r2SCAN predicts that an O substitutional on P (O_P) in gallium monophosphide (GaP) (charge +1, atom: P with 4 Ga at 2.30 to 2.39 Å, 4.2 Å from the defect) has a ground-state q_Bader(P) of -0.79 e and a Δq_Bader(P) relative to the pristine bulk of 0.01 e.

r2SCAN predicts that O on Se's site next to P on Se's site in 2H-WSe2 (space group P63/mmc) (2H polytype, at the measured lattice, charge -1, atom: P with 3 W at 2.44 Å and 1 O at 2.81 Å, part of the defect) has a ground-state q_Bader(P) of -0.57 e.

r2SCAN predicts that a complex of an O interstitial and P on a lattice site (O_i–P_Ge) in germanium (Ge) (at the measured lattice, charge +1, atom: P with 1 O at 1.57 Å and 3 Ge at 2.38 to 2.39 Å, part of the defect) has a ground-state q_Bader(P) of 0.56 e.

r2SCAN predicts that a complex of a P substitutional on N and an As substitutional on N (P_N–As_N) in gallium mononitride (GaN) (charge 0, atom: P with 4 Ga at 2.19 to 2.21 Å, part of the defect) has a ground-state q_Bader(P) of -1.03 e.

r2SCAN gives a P monovacancy (V_P) in indium monophosphide (InP) (charge -1, atom: P with 4 In at 2.55 to 2.59 Å, 4.2 Å from the defect) (remark: the vacancy's electrons may be shared out unevenly) a ground-state q_Bader(P) of -0.83 e and a Δq_Bader(P) relative to the pristine bulk of -0.01 e.

r2SCAN on r2SCAN+rVV10 geometries predicts that a P atom (bonded to 2 H and C) of gaseous (tert-butyl)phosphine (PH2(tBu)) (free gas-phase molecule) has a Bader atomic charge q(P) in the electronic ground state of 1.31 e and an atoms-in-molecules (AIM) charge on P with the core vacancy present and its charge counted of 0.36 e.

r2SCAN on r2SCAN+rVV10 geometries predicts that a P atom (bonded to 3 Cl, and to Ru of the surface) of intact adsorbed PCl3 on bare RuAl(110) (coverage 1.00 per nm²) (remark: at best metastable, as a reacted form is lower) has a Bader atomic charge q(P) in the electronic ground state of 1.27 e, an atoms-in-molecules (AIM) charge on P with the core vacancy present and its charge counted of 0.48 e and a Bader electron gain ΔN of the adsorbate in response to core ionization (overestimates the transferred charge) of 1.14.

r2SCAN predicts that substitutional P on the Ti site in amorphous Ti42C17N41 (sample mean, one value per site) (remark: a learned potential made the glass) has a Bader partial charge of phosphorus of 2.49 e, a volume enclosed by the zero-flux surfaces around P of 7.5 Å3, a P magnetic moment of 0.0 μ_B and a distance between P and the closest atom of 1.64 angstrom.

r2SCAN predicts that a P interstitial (P_i) in copper (Cu) (space group Fm-3m, No. 225) (other low-energy P position, CN = 7 (Cu), 1.56 Å to the nearest regular Cu lattice site) has a partial charge on phosphorus from Bader analysis of -0.36 e and a phosphorus atomic volume V from Bader partitioning of 12.7 Å3.

r2SCAN predicts that F on O's site next to P on Si's site in alpha-quartz SiO2 (space group P3221) (charge -2, atom: P with 2 O at 1.67 Å and 1 Si at 2.44 Å, part of the defect) has a ground-state q_Bader(P) of 1.15 e.

r2SCAN predicts that P substituting for Si at an extrinsic stacking fault (ESF) on (111) in carborundum (SiC) (space group F-43m, No. 216) (charge state +1) has a phosphorus Bader net charge at the nearest site to the fault plane of 2.52 e, a d_min(P–X) at the site nearest the fault plane, X = any neighboring atom of 1.821 angstrom, a Bader charge of P far from the fault of 2.50 e and a P nearest-neighbour distance far from the fault plane of 1.823 angstrom.

r2SCAN predicts that vacancy-trapped phosphorus in wolfram (W) (space group Im-3m, No. 229) (P in 14-fold W coordination) has a partial charge on phosphorus from Bader analysis of -0.92 e and a phosphorus atomic volume V from Bader partitioning of 16.2 Å3.